DFT results

## orthorhombic PdSeS in P212121
an optimally tuned hybrid (PBE-based) results
tuned SR EXX fraction: 17.7 %
WF spread Ω for the orbital used to tune the hybrid: 1.22 Å²

## monoclinic ordered AgGaTe1.5S0.5 in C2
an optimally tuned hybrid (PBE-based) results
tuned SR EXX fraction: 29.8 %
WF spread Ω for the orbital used to tune the hybrid: 3.21 Å²

## triclinic Li2SbS3 in P-1
an optimally tuned hybrid (PBE-based) results
tuned SR EXX fraction: 31.7 %
WF spread Ω for the orbital used to tune the hybrid: 2.18 Å²

## monoclinic ordered CuGaTe0.5S1.5 in C2
an optimally tuned hybrid (PBE-based) results
tuned SR EXX fraction: 26.4 %
WF spread Ω for the orbital used to tune the hybrid: 0.84 Å²

## Bi7Ta3O18 in P1
an optimally tuned hybrid (PBE-based) results
tuned SR EXX fraction: 17.2 %
WF spread Ω for the orbital used to tune the hybrid: 1.76 Å²

## monoclinic ordered Ga0.25Al0.75N in Pm
an optimally tuned hybrid (PBE-based) results
tuned SR EXX fraction: 26.3 %
WF spread Ω for the orbital used to tune the hybrid: 1.36 Å²

## tetragonal ordered Mg0.5Cd0.5SiP2 in I-4
an optimally tuned hybrid (PBE-based) results
tuned SR EXX fraction: 24.4 %
WF spread Ω for the orbital used to tune the hybrid: 2.79 Å²

## CdI2-type zirconium diselenide
an optimally tuned hybrid (PBE-based) results
tuned SR EXX fraction: 27.3 %
WF spread Ω for the orbital used to tune the hybrid: 2.77 Å²

## Cd2Ge2As3P in C2
an optimally tuned hybrid (PBE-based) results
tuned SR EXX fraction: 23.0 %
WF spread Ω for the orbital used to tune the hybrid: 3.98 Å²

## tetragonal Cu2BeGeSe4 in I-4
an optimally tuned hybrid (PBE-based) results
tuned SR EXX fraction: 25.6 %
WF spread Ω for the orbital used to tune the hybrid: 3.57 Å²

## monoclinic LaSnF7 in P21/c
an optimally tuned hybrid (PBE-based) results
tuned SR EXX fraction: 42.2 %
WF spread Ω for the orbital used to tune the hybrid: 0.91 Å²

## monoclinic AgGaMo2O8 in C2/c
an optimally tuned hybrid (PBE-based) results
tuned SR EXX fraction: 36.8 %
WF spread Ω for the orbital used to tune the hybrid: 0.98 Å²

## tetragonal ordered Mg0.25Hg0.25Zn0.5S in I-42m
an optimally tuned hybrid (PBE-based) results
tuned SR EXX fraction: 29.5 %
WF spread Ω for the orbital used to tune the hybrid: 3.45 Å²

## InPS4 in I-4
an optimally tuned hybrid (PBE-based) results
tuned SR EXX fraction: 29.4 %
WF spread Ω for the orbital used to tune the hybrid: 1.99 Å²